low-density amorphous InGaZnO4 (5.53 g/cm³), O atom (neighbours Ga at 2.00 Å (which has 5 O), In at 2.11 Å (4 O), Zn at 2.14 Å (4 O), In at 2.26 Å (5 O); 2.76 Å from the defect) at an O vacancy (charge +2; the missing O was bonded to 2 In, 1 Ga and 1 Zn; nearest metals Ga at 2.0 Å, Zn at 2.0 Å, In at 2.2 Å, In at 2.7 Å and In at 2.8 Å) by HSE06 on r²SCAN geometries (remark: such values missed their lab check; a learned potential made the glass) => electric quadrupole coupling constant C_Q of the O-17 nucleus 2.79 MHz, electric field gradient asymmetry parameter 0.36